We ran optPBE-vdW on a substitutional thallium impurity at the aluminum site (Tl<sub>Al</sub>) in AlGa<sub>6</sub>La (P4/mmm) (1 in 4) and found that its mean density of states in a window of roughly ±0.4 eV centred on E<sub>F</sub> is 0.359 states/eV per atom.

When N<sub>3</sub>Nb<sub>2</sub>Ta (P-3m1) is calculated with SG4, the mean density of states in a window of roughly ±0.4 eV centred on E<sub>F</sub> is 0.204 states/eV per atom.

We ran OFR2 on MgNZr<sub>3</sub> (Cmcm) and found that its mean density of states in a window of roughly ±0.4 eV centred on E<sub>F</sub> is 0.655 states/eV per atom.

When the neutral iridium self-interstitial (Ir<sub>i</sub>) in In<sub>2</sub>Ir (Fm-3m) (24-atom cell) is calculated with DFT-PBEsol, the mean density of states in a window of roughly ±0.4 eV centred on E<sub>F</sub> is 0.434 states/eV per atom.

We ran DFT-r2SCAN on CoNiZnGe (F-43m) and found that its mean density of states in a window of roughly ±0.4 eV centred on E<sub>F</sub> is 0.304 states/eV per atom, its near-E<sub>F</sub> spin polarization is 6.73 % and its maximum site-projected spin moment is 1.259 μ_B.

When Al<sub>8</sub>CoZr<sub>2</sub> (P4/mmm) is calculated with DFT-r2SCAN, the mean density of states in a window of roughly ±0.4 eV centred on E<sub>F</sub> is 0.336 states/eV per atom.

When iridium is calculated with DFT (LDA), the mean density of states in a window of roughly ±0.4 eV centred on E<sub>F</sub> is 0.951 states/eV per atom.

We ran DFT (LDA) on a substitutional tin impurity at the gallium site (Sn<sub>Ga</sub>) in GaLaPd<sub>4</sub> (Cmmm) (12.5% Sn) and found that its mean density of states in a window of roughly ±0.4 eV centred on E<sub>F</sub> is 0.384 states/eV per atom.

We ran DFT-HSE06 on a substitutional rhenium impurity at the gold site (Re<sub>Au</sub>) in B11 AuTi (P4/nmm) (1 in 16) (remark: doubtful: the average over energy may be far from the value at the Fermi level itself, and can even change the other way) and found that its mean density of states in a window of roughly ±0.4 eV centred on E<sub>F</sub> is 0.399 states/eV per atom.

We ran DFT-r2SCAN on a substitutional platinum impurity at the rhodium site (Pt<sub>Rh</sub>) (site 2 of 3) in NiRh<sub>4</sub>Sb<sub>3</sub>Sr<sub>2</sub> (C222) (1 in 12) and found that its mean density of states in a window of roughly ±0.4 eV centred on E<sub>F</sub> is 0.719 states/eV per atom, its near-E<sub>F</sub> spin polarization is -14.46 %, its total magnetization of the cell is 3.275 μ_B and its maximum site-projected spin moment is 0.836 μ_B.

When Co<sub>3</sub>In<sub>2</sub>Ni<sub>3</sub> (Amm2) is calculated with optPBE-vdW, the mean density of states in a window of roughly ±0.4 eV centred on E<sub>F</sub> is 1.298 states/eV per atom, the near-E<sub>F</sub> spin polarization is -58.98 % and the maximum site-projected spin moment is 1.381 μ_B.

We ran DFT (LDA) on a neutral vacancy on the germanium sublattice (V<sub>Ge</sub>) (4-fold site) in Ge<sub>7</sub>Ru<sub>3</sub> (Im-3m) (40-atom cell) and found that its mean density of states in a window of roughly ±0.4 eV centred on E<sub>F</sub> is 0.486 states/eV per atom.

We ran DFT-r2SCAN on a substitutional lithium impurity at the zinc site (Li<sub>Zn</sub>) (site 2 of 3) in Ba<sub>2</sub>In<sub>3</sub>SnZn<sub>4</sub> (P-4m2) (1 in 16) and found that its mean density of states in a window of roughly ±0.4 eV centred on E<sub>F</sub> is 0.406 states/eV per atom.

We ran rMS-RPBEl on a substitutional iodine impurity at the tellurium site (I<sub>Te</sub>) in AsSn<sub>2</sub>Te (R-3m) (1 in 7) and found that its mean density of states in a window of roughly ±0.4 eV centred on E<sub>F</sub> is 0.454 states/eV per atom.

We ran DFT-PBEsol on a substitutional iridium impurity at the platinum site (Ir<sub>Pt</sub>) in PdPt<sub>2</sub>Si<sub>4</sub> (R-3m) (1 in 8) and found that its mean density of states in a window of roughly ±0.4 eV centred on E<sub>F</sub> is 0.329 states/eV per atom.

We ran DFT-r2SCAN on a substitutional rhenium impurity at the tungsten site (Re<sub>W</sub>) in ditungsten boride (I4/mcm) (1 in 16) and found that its mean density of states in a window of roughly ±0.4 eV centred on E<sub>F</sub> is 0.511 states/eV per atom.

We ran r2SCAN+SOC on a neutral Bi vacancy (site 2 of 2) in InBi4Se7 (P-3m1) (36-atom cell) (remark: doubtful: the average over energy may be far from the value at the Fermi level itself, and can even change the other way) and found that its mean density of states in a window of roughly ±0.4 eV centred on E<sub>F</sub> is 0.373 states/eV per atom.

When a substitutional antimony impurity at the hafnium site (Sb<sub>Hf</sub>) (15-fold site) in Hf<sub>5</sub>Si<sub>3</sub> (P6<sub>3</sub>/mcm) (1 in 20) is calculated with HISS, the mean density of states in a window of roughly ±0.4 eV centred on E<sub>F</sub> is 0.413 states/eV per atom.

We ran rVV10 on a substitutional selenium impurity at the tellurium site (Se<sub>Te</sub>) (site 2 of 4) in S<sub>4</sub>Te<sub>4</sub>VW<sub>3</sub> (P3m1) (1 in 16) and found that its mean density of states in a window of roughly ±0.4 eV centred on E<sub>F</sub> is 0.240 states/eV per atom, its near-E<sub>F</sub> spin polarization is -14.90 %, its total magnetization of the cell is 3.705 μ_B and its maximum site-projected spin moment is 0.802 μ_B.

When a neutral indium-on-magnesium antisite defect (In<sub>Mg</sub>) in In<sub>3</sub>MgRh<sub>4</sub> (I4/mmm) (32-atom cell) is calculated with EV93, the mean density of states in a window of roughly ±0.4 eV centred on E<sub>F</sub> is 0.306 states/eV per atom.

We ran DFT-r2SCAN on a substitutional bismuth impurity at the tin site (Bi<sub>Sn</sub>) in Ag<sub>3</sub>Au<sub>7</sub>Sn<sub>2</sub> (P2/m) (1 in 4) and found that its mean density of states in a window of roughly ±0.4 eV centred on E<sub>F</sub> is 0.344 states/eV per atom.

We ran r2SCAN+SOC on a substitutional aluminum impurity at the boron site (Al<sub>B</sub>) in B<sub>4</sub>Ir<sub>4</sub>La (P4<sub>2</sub>/n) (1 in 16) and found that its mean density of states in a window of roughly ±0.4 eV centred on E<sub>F</sub> is 0.285 states/eV per atom.

When a substitutional germanium impurity at the tantalum site (Ge<sub>Ta</sub>) in beta-ditantalum nitride (5.56% Ge) is calculated with SOGGA, the mean density of states in a window of roughly ±0.4 eV centred on E<sub>F</sub> is 0.349 states/eV per atom.

When AgAl<sub>3</sub>Ge<sub>2</sub>Sc<sub>3</sub> (P31m) is calculated with DFT-r2SCAN, the mean density of states in a window of roughly ±0.4 eV centred on E<sub>F</sub> is 0.455 states/eV per atom.

We ran DFT-HSE06 on a neutral vacancy on the scandium sublattice (V<sub>Sc</sub>) (next to 2 C and 1 O) in C<sub>3</sub>OSc<sub>8</sub> (R-3m) (48-atom cell) and found that its mean density of states in a window of roughly ±0.4 eV centred on E<sub>F</sub> is 0.376 states/eV per atom.

When a neutral vacancy on the lanthanum sublattice (V<sub>La</sub>) in La<sub>2</sub>MgPt<sub>3</sub>Sn<sub>4</sub> (P-4m2) (30-atom cell) is calculated with BEEF-vdW, the mean density of states in a window of roughly ±0.4 eV centred on E<sub>F</sub> is 0.503 states/eV per atom.

When CuRu<sub>3</sub>Ta<sub>2</sub>Ti<sub>2</sub> (R3m) is calculated with r2SCAN+D3(BJ)-ATM, the mean density of states in a window of roughly ±0.4 eV centred on E<sub>F</sub> is 0.630 states/eV per atom.

We ran r2SCAN+SOC on B substituting for C (site 5 of 6) in Ta3MoSi2C6 (P3m1) (1 in 24) and found that its mean density of states in a window of roughly ±0.4 eV centred on E<sub>F</sub> is 0.362 states/eV per atom.

We ran HSE03 on AuCaCuLa (F-43m) and found that its mean density of states in a window of roughly ±0.4 eV centred on E<sub>F</sub> is 0.595 states/eV per atom.

When a substitutional selenium impurity at the phosphorus site (Se<sub>P</sub>) in Ba<sub>8</sub>PPd<sub>3</sub> (R-3m) (1 in 4) is calculated with DFT-r2SCAN, the mean density of states in a window of roughly ±0.4 eV centred on E<sub>F</sub> is 0.751 states/eV per atom.

We ran DFT-r2SCAN on a substitutional hafnium impurity at the niobium site (Hf<sub>Nb</sub>) in Mo<sub>6</sub>NbV (Amm2) (1 in 4) and found that its mean density of states in a window of roughly ±0.4 eV centred on E<sub>F</sub> is 0.516 states/eV per atom.

When a substitutional rhodium impurity at the chromium site (Rh<sub>Cr</sub>) in L12 CrPt<sub>3</sub> (1 in 8) is calculated with DFT-PBEsol (remark: doubtful), the mean density of states in a window of roughly ±0.4 eV centred on E<sub>F</sub> is 1.173 states/eV per atom, the near-E<sub>F</sub> spin polarization is 45.88 %, the total magnetization of the cell is 16.36 μ_B and the maximum site-projected spin moment is 2.683 μ_B.